{"formula": "Ni₁₄ZnSn", "sg": "P4/mmm", "xc": "DFT-r2SCAN", "mean atoms-in-molecules (AIM) basin volume for Ni [Å^3]": 11.0, "mean atoms-in-molecules (AIM) basin volume for Zn [Å^3]": 10.8, "mean atoms-in-molecules (AIM) basin volume for Sn [Å^3]": 14.3}
{"formula": "C34H38N4O2", "sg": "P-1", "xc": "r2SCAN+rVV10", "energy separation between the two highest valence bands [eV]": 0.28}